β-magnesium molybdate (C2/m, monoclinic) / HSE06 / lattice thermal conductivity in its best direction at 300 K by the Boltzmann equation in HSE06 2.63 W/(m K)
Ga2GeO5 (Pnnm, orthorhombic), temperature: 300 / HSE06 / lattice thermal conductivity in its best direction at 300 K by the Boltzmann equation in HSE06 5.41 W/(m K) / mean lattice thermal conductivity with one isotope of each element at 300 K by the Boltzmann equation in HSE06 4.33 W/(m K) / share of the heat-carrying phonons' scattering that is by four-phonon collisions at 300 K by the Boltzmann equation in HSE06 12.9 % / free path beyond which half of the heat is carried at 300 K by the Boltzmann equation in HSE06 35.8 nm / lattice thermal conductivity along a at 300 K by the Boltzmann equation in HSE06 3.13 W/(m K) / lattice thermal conductivity along b at 300 K by the Boltzmann equation in HSE06 4.33 W/(m K)
FeSi2 (Cmce) / HSE06 / lattice thermal conductivity in its best direction at 300 K by the Boltzmann equation in HSE06 29.84 W/(m K)
Ca2BeN2 (C2/m, monoclinic), temperature: 300 / HSE06 / lattice thermal conductivity in its best direction at 300 K by the Boltzmann equation in HSE06 8.39 W/(m K) / mean lattice thermal conductivity with one isotope of each element at 300 K by the Boltzmann equation in HSE06 7.51 W/(m K) / share of the heat-carrying phonons' scattering that is by four-phonon collisions at 300 K by the Boltzmann equation in HSE06 7.1 % / free path beyond which half of the heat is carried at 300 K by the Boltzmann equation in HSE06 27.0 nm / lattice thermal conductivity along a at 300 K by the Boltzmann equation in HSE06 6.63 W/(m K) / lattice thermal conductivity along b at 300 K by the Boltzmann equation in HSE06 8.37 W/(m K)
AgZn2GaSe4 (I-42m) / HSE06 / lattice thermal conductivity in its best direction at 300 K by the Boltzmann equation in HSE06 3.62 W/(m K)
Ba2SrY2Cu2PtO10 (C2/m, monoclinic), temperature: 300 / HSE06 (remark: without scattering by spins) / lattice thermal conductivity in its best direction at 300 K by the Boltzmann equation in HSE06 3.89 W/(m K) / mean lattice thermal conductivity with one isotope of each element at 300 K by the Boltzmann equation in HSE06 3.40 W/(m K) / lattice thermal conductivity along a at 300 K by the Boltzmann equation in HSE06 3.20 W/(m K) / lattice thermal conductivity along b at 300 K by the Boltzmann equation in HSE06 3.89 W/(m K) / lattice thermal conductivity along c at 300 K by the Boltzmann equation in HSE06 3.40 W/(m K)
BaCu2O3 (Cmmm), temperature: 300 / HSE06 (remark: without scattering by spins) / lattice thermal conductivity in its best direction at 300 K by the Boltzmann equation in HSE06 7.79 W/(m K) / mean lattice thermal conductivity with one isotope of each element at 300 K by the Boltzmann equation in HSE06 6.04 W/(m K) / lattice thermal conductivity along a at 300 K by the Boltzmann equation in HSE06 7.79 W/(m K) / lattice thermal conductivity along b at 300 K by the Boltzmann equation in HSE06 6.96 W/(m K) / lattice thermal conductivity along c at 300 K by the Boltzmann equation in HSE06 3.27 W/(m K)
CaAl4O7 (C2/c), temperature: 300 / HSE06 / lattice thermal conductivity in its best direction at 300 K by the Boltzmann equation in HSE06 12.24 W/(m K) / mean lattice thermal conductivity with one isotope of each element at 300 K by the Boltzmann equation in HSE06 9.82 W/(m K) / share of the heat-carrying phonons' scattering that is by four-phonon collisions at 300 K by the Boltzmann equation in HSE06 6.5 % / free path beyond which half of the heat is carried at 300 K by the Boltzmann equation in HSE06 42.0 nm / lattice thermal conductivity along a at 300 K by the Boltzmann equation in HSE06 8.92 W/(m K) / lattice thermal conductivity along b at 300 K by the Boltzmann equation in HSE06 8.21 W/(m K)
MgZn3S4 (P3m1, trigonal) / HSE06 / lattice thermal conductivity in its best direction at 300 K by the Boltzmann equation in HSE06 20.82 W/(m K)
bismuth tantalate (BiTaO4) (Pnna, orthorhombic) / HSE06 / lattice thermal conductivity in its best direction at 300 K by the Boltzmann equation in HSE06 4.36 W/(m K)
byströmite (magnesium antimonate), temperature: 300 / HSE06 / lattice thermal conductivity in its best direction at 300 K by the Boltzmann equation in HSE06 32.16 W/(m K) / mean lattice thermal conductivity with one isotope of each element at 300 K by the Boltzmann equation in HSE06 29.18 W/(m K) / share of the heat-carrying phonons' scattering that is by four-phonon collisions at 300 K by the Boltzmann equation in HSE06 2.4 % / free path beyond which half of the heat is carried at 300 K by the Boltzmann equation in HSE06 105.1 nm / lattice thermal conductivity along a at 300 K by the Boltzmann equation in HSE06 26.98 W/(m K) / lattice thermal conductivity along b at 300 K by the Boltzmann equation in HSE06 26.98 W/(m K)
HfTiN2 (P6_3/mmc, hexagonal), temperature: 300, grain: 20 / HSE06 (remark: without scattering by electrons; metallic, and in good metals electrons carry most of the heat; the lattice part leaves out scattering by electrons, so may be too high) / lattice thermal conductivity in its best direction at 300 K by the Boltzmann equation in HSE06 45.93 W/(m K) / mean lattice thermal conductivity with one isotope of each element at 300 K by the Boltzmann equation in HSE06 41.89 W/(m K) / lattice thermal conductivity along a at 300 K by the Boltzmann equation in HSE06 45.93 W/(m K) / lattice thermal conductivity along b at 300 K by the Boltzmann equation in HSE06 45.93 W/(m K) / lattice thermal conductivity along c at 300 K by the Boltzmann equation in HSE06 25.73 W/(m K)